Simulation summary

r2SCAN+rVV10 run on diamond(100)-(2×1), with one H on each dimer atom, after replacing 4.0 H per nm² by Br, 1.01 nm² cell (remark: from a provisional projection) finished: mean ICOHP of the intact back bonds to C before the modification (surface C bonded to 1 Br of the added atoms) = -10.07 eV, mean ICOHP of the intact back bonds to C after the modification (surface C bonded to 1 Br of the added atoms) = -10.29 eV